First-principles data

crystal	space group	theory	result
WCr₅	Cmmm, No. 65	r²SCAN	volume per atom 13.2 A^3/atom
NH₄N₂SO₂F₅	P2₁/m, No. 11	r²SCAN+rVV10 shifted to the HSE06 gap	refractive index for 589 nm light polarised parallel to the b-axis 1.44; index of refraction at 23° to the a-axis for a wavelength of 589 nm 1.62; principal index of refraction at λ = 589 nm with vibration direction 34° from c 1.67